Simulation summary

1. amorphous In-Ga-Zn oxide (In:Ga:Zn = 2:1:2), In atom (with a share of the trapped electrons; neighbours O at 2.11, 2.18 and 2.25 Å; nearest metal In at 2.89 Å; 4.06 Å from the defect) at interstitial H (charge -1; as a hydroxyl; nearest metals Zn at 2.4 Å, In at 2.5 Å, Zn at 2.7 Å, In at 2.9 Å and In at 3.0 Å): HSE06 ΔSCF on r2SCAN geometries (remark: not checked against measurements; a learned potential made the glass; it may ionize in a larger cell; metals trap two of the electrons, and in HSE06 such forms are almost never as stable as charge +1; without the cell's charged background, about 0.2 eV higher per unit of positive charge) In 3d core-level binding energy shift relative to the In average in the defect-free film -0.54 eV
2. a-In-Ga-O (cation ratio In:Ga = 3:1), In atom (with a share of the trapped electrons; neighbours O at 2.10, 2.13, 2.17 and 2.20 Å; nearest metal Ga at 3.12 Å; 1.85 Å from the defect) at an O vacancy (charge 0; the missing O was bonded to 4 In; nearest metals In at 1.8 Å, In at 2.0 Å, In at 2.4 Å, In at 2.6 Å and In at 3.3 Å): HSE06 ΔSCF on r2SCAN geometries (remark: not checked against measurements; a learned potential made the glass; it may ionize in a larger cell) In 3d core-level binding energy shift relative to the In average in the defect-free film -0.70 eV
3. a-InGaZnO₄ (cooling rate 270 K/ps), In atom (with a share of the trapped electrons; neighbours O at 2.10, 2.14, 2.26, 2.29 and 2.61 Å; nearest metal Zn at 2.87 Å; 1.84 Å from the defect) at an O vacancy with one H 2.3 Å away (charge -1; as H on metal; the missing O was bonded to 2 In and 2 Zn; the metals nearest to the vacant site are Zn at 1.6 Å, In at 1.8 Å, Zn at 1.9 Å, In at 2.3 Å and Ga at 3.4 Å): HSE06 ΔSCF on r2SCAN geometries (remark: not checked against measurements; a learned potential made the glass; it may ionize in a larger cell; metals trap two of the electrons, and in HSE06 such forms are almost never as stable as charge +1; without the cell's charged background, about 0.2 eV higher per unit of positive charge) In 3d core-level binding energy shift relative to the In average in the defect-free film -0.77 eV
4. In-Ga-Zn oxide (amorphous, 2:1:3 metal atomic ratio), In atom (with a share of the trapped electrons; neighbours O at 2.10, 2.30, 2.30, 2.39 and 2.43 Å; nearest metal In at 2.73 Å; 1.76 Å from the defect) at an O vacancy with one H 2.2 Å away (charge -1; as H on metal; the missing O was bonded to 1 Ga and 2 Zn; the metals nearest to the vacant site are In at 1.6 Å, In at 1.8 Å, Ga at 2.5 Å, Zn at 2.6 Å and Zn at 3.2 Å): r2SCAN ΔSCF (remark: not checked against measurements; a learned potential made the glass; the structure isn't a minimum in HSE06; metals trap two of the electrons, and in HSE06 such forms are almost never as stable as charge +1; includes a lasting rearrangement of the glass; without the cell's charged background, about 0.2 eV higher per unit of positive charge) In 3d core-level binding energy shift relative to the In average in the defect-free film -0.23 eV
5. amorphous In-Ga oxide (In:Ga = 1:2), In atom (with a share of the trapped electrons; neighbours O at 2.08, 2.12 and 2.17 Å; nearest metal Ga at 2.51 Å; 5.37 Å from the defect) at an O vacancy holding one H (charge -1; as H on metal; the missing O was bonded to 3 Ga; nearest metals Ga at 1.6 Å, Ga at 2.1 Å, Ga at 2.9 Å, In at 3.1 Å and In at 3.4 Å): HSE06 ΔSCF on r2SCAN geometries (remark: not checked against measurements; a learned potential made the glass; metals trap two of the electrons, and in HSE06 such forms are almost never as stable as charge +1; includes a lasting rearrangement of the glass; without the cell's charged background, about 0.2 eV higher per unit of positive charge) In 3d core-level binding energy shift relative to the In average in the defect-free film -0.12 eV
6. In-Ga-Zn oxide (amorphous, 2:3:1 metal atomic ratio), In atom (with a share of the trapped electrons; neighbours O at 2.12, 2.19, 2.23 and 2.45 Å; nearest metal In at 2.75 Å; 2.91 Å from the defect) at interstitial H (charge -1; as a hydroxyl; nearest metals Ga at 2.5 Å, In at 2.7 Å, Ga at 2.9 Å, In at 2.9 Å and Ga at 3.1 Å): LAK ΔSCF on r2SCAN geometries (remark: not checked against measurements; a learned potential made the glass; metals trap two of the electrons, and in HSE06 such forms are almost never as stable as charge +1; without the cell's charged background, about 0.2 eV higher per unit of positive charge) In 3d core-level binding energy shift relative to the In average in the defect-free film -0.66 eV
7. amorphous-phase In₂O₃, nearest metal to an H on metal at interstitial H (charge -1): LAK ΔSCF on r2SCAN geometries (remark: not checked against measurements; a learned potential made the glass; without the cell's charged background, about 0.2 eV higher per unit of positive charge; some sites aren't minima in HSE06; some sites include a lasting rearrangement of the glass; most sites probably have a lower form) In 3d ⟨ΔE_b⟩ over 28 In sites (zero at the mean In binding energy of the film without defects) -0.16 eV, minimum In 3d core-level shift (CLS) across 28 In sites, referenced to the mean In binding energy in the defect-free film -0.57 eV, In 3d BE shift vs. the defect-free film's In mean (highest of 28 sites occupied by In) 0.28 eV, chemical shift of the In 3d binding energy with respect to its average in the defect-free film, averaged over the 8 In atoms bound to 4 O and 1 H -0.12 eV, chemical shift of the In 3d binding energy with respect to its average in the defect-free film, averaged over the 16 In atoms bound to 5 O and 1 H -0.23 eV, chemical shift of the In 3d binding energy with respect to its average in the defect-free film, averaged over the 3 In atoms bound to 6 O and 1 H 0.04 eV
8. a-In-Zn-O (cation ratio In:Zn = 5:1), In atom (neighbours O at 2.06, 2.10, 2.11, 2.15 and 2.22 Å; nearest metal In at 3.14 Å; 2.58 Å from the defect) at interstitial H (charge +1; as a hydroxyl; nearest metals In at 2.6 Å, In at 2.6 Å, In at 2.6 Å, In at 2.8 Å and In at 3.4 Å): r2SCAN ΔSCF (remark: not checked against measurements; a learned potential made the glass; without the cell's charged background, about 0.2 eV higher per unit of positive charge) In 3d core-level binding energy shift relative to the In average in the defect-free film -0.10 eV
9. amorphous In-Ga-Zn oxide (In:Ga:Zn = 10:1:1), In atom (with a share of the trapped electrons; neighbours O at 2.10, 2.20, 2.24 and 2.26 Å; nearest metal In at 2.75 Å; 2.78 Å from the defect) at an O vacancy holding one H (charge -1; as H on metal; the missing O was bonded to 4 In; nearest metals In at 2.0 Å, In at 2.4 Å, Zn at 2.6 Å, In at 2.8 Å and In at 2.8 Å): LAK ΔSCF on r2SCAN geometries (remark: not checked against measurements; a learned potential made the glass; it may ionize in a larger cell; metals trap two of the electrons, and in HSE06 such forms are almost never as stable as charge +1; includes a lasting rearrangement of the glass; without the cell's charged background, about 0.2 eV higher per unit of positive charge) In 3d core-level binding energy shift relative to the In average in the defect-free film -0.21 eV
10. amorphous In-Ga oxide (In:Ga = 2:1), In atom (neighbours O at 2.14, 2.14, 2.19, 2.20 and 2.39 Å; H at 1.78 Å; nearest metal In at 2.97 Å; 1.78 Å from the defect) at interstitial H (charge -1; as H on metal; nearest metals In at 1.8 Å, In at 1.9 Å, In at 2.9 Å, In at 3.0 Å and Ga at 3.7 Å): LAK ΔSCF on r2SCAN geometries (remark: not checked against measurements; a learned potential made the glass; usually not the lowest form at this charge; without the cell's charged background, about 0.2 eV higher per unit of positive charge) In 3d core-level binding energy shift relative to the In average in the defect-free film -0.37 eV
11. In-Ga-Zn oxide (amorphous, 4:1:1 metal atomic ratio), In atom (with a share of the trapped electrons; neighbours O at 2.07, 2.10 and 2.19 Å; nearest metal In at 2.66 Å; 1.47 Å from the defect) at an O vacancy (charge 0; the missing O was bonded to 3 In; nearest metals In at 1.5 Å, In at 2.3 Å, In at 2.8 Å, In at 3.8 Å and In at 3.9 Å): HSE06 ΔSCF on r2SCAN geometries (remark: not checked against measurements; a learned potential made the glass; includes a lasting rearrangement of the glass) In 3d core-level binding energy shift relative to the In average in the defect-free film -0.07 eV